Calculated properties

When Cu substituting for Mn in tetragonal Fe2MnTi3 [P4/mmm, no. 123] (1 in every 4 substituted) is calculated with DFT-PBEsol, the density of states within about 0.4 eV of the Fermi level is 0.594 states/eV per atom, the net spin moment of the cell is 0.000 μB and the largest spin moment on one atom is 0.000 μB. We ran PET-OMat-S (machine-learned potential) on SrCuMnGe2 [I-4m2] and found that its volume is 19 Å³/atom. We ran DFT-HSE06 on a neutral La-on-Pd antisite defect in tetragonal Ge2LaPdZn [I-4m2, no. 119] (vs. pure elements, 25 atoms/cell) (remark: doubtful: it includes the strain energy of another functional's geometry) and found that its defect formation energy is 3.7 eV. We ran DFT-r2SCAN on Ga substituting for Si in CSiTi2 MAX phase (25% Ga doping) and found that its lattice constant a is 3.055 Å, its lattice constant c is 12.91 Å, its mean distance from the doped site to its 6 nearest neighbours is 2.810 Å and its change in volume per atom is 1.441 %.